{"compound": "W₃Ti₂C₂N₃", "space_group": "P3m1, No. 156", "method": "BLYP", "density of states within about 0.4 eV of the Fermi level [states/eV per atom]": 0.422}
{"compound": "stannite Cu2HgGeS4", "space_group": "I-42m", "method": "GGA-PBEsol", "formation energy [eV/atom]": -0.3}
{"compound": "AuRhNb₆", "space_group": "Pm3̄, No. 200", "system": "Cd on the Au site (Cd_Au), substitution level 1/4", "method": "vdW-DF2", "remark": "doubtful: it includes the strain energy of another functional's geometry", "substitution energy [eV]": 1.0}
{"compound": "BiAg₂BaAs", "space_group": "P4/nmm, No. 129", "system": "Sr on the Ba site (Sr_Ba), substitution level 1/8", "method": "PET-OMat-S (machine-learned potential)", "substitution energy [eV]": 0.3}